With HISS, we obtain for ReFeCoGe [F-43m, no. 216] a C44 of 112.2 GPa, a highest spin magnetic moment among all atomic sites of 2.079 μB and a νH of 0.409.

With hybrid DFT (HSE06), we obtain for Hf3Ga2 [P4/mbm, no. 127] a ΔEf of -0.50 eV per atom.

With DFT (r2SCAN), we obtain for Y9Al3SO2 [P-3m1, no. 164] (ε_[0001] = +0.75%, uniaxial) an a-axis lattice constant of 6.845 Å, a cell parameter along the c axis of 8.466 Å, a volumetric mass density of 4.569 g cm⁻³, an average distance from each atom to its closest neighbor of 2.591 Å, a minimum distance from Al to its nearest neighbors of 3.416 Å and a longest Al bond length in the first coordination shell of 3.481 Å.

Calculations on SnC2N2S2 [P-1, no. 2] with HLE16 (remark: doubtful) yield a direction-averaged hole mass mh (harmonic mean) of 1.078 m_e.

With DD-RSH-CAM, we obtain for In4Se5S3 [Cm, no. 8] (Cm-ordered, unlike-pair fraction 44%) a calculated minimum vertical band gap of 1.159 eV.

With DFT (LDA), we obtain for SrPdNiGa5 [Imm2, no. 44] (remark: doubtful: it includes the strain energy of another functional's geometry) a ΔEf of -0.53 eV per atom.

With TASK, we obtain for Sr2AgCuS2F2 [P-4m2, no. 115] (remark: doubtful) a direction-averaged hole mass mh (harmonic mean) of 1.393 m_e.

Calculations on Sr2FeTaO6 [Fm-3m] with hybrid DFT (HSE06) yield a magnetization M of 0.50 μ_B/atom.

With rVV10, we obtain for TaMnCu6 [P4/mmm] (on the lattice of TaMnNi6) a magnetization M of 0.44 μ_B/atom.

Calculations on C16H4Cl4N4 [P-1, no. 2] with r2SCAN+D3(BJ) (remark: doubtful) yield an effective mass of electrons of 4.13 m_e.

Calculations on MnRh2Ga [I4/mmm] (on the lattice of VRh2Ga) with DFT (PBEsol) yield a magnetization M of 0.78 μ_B/atom.

Calculations on Ti3Co2Cu3 [P-62m] with DFT (PBEsol) yield a N(E) within ~0.2 eV of EF of 0.648 states/eV per atom.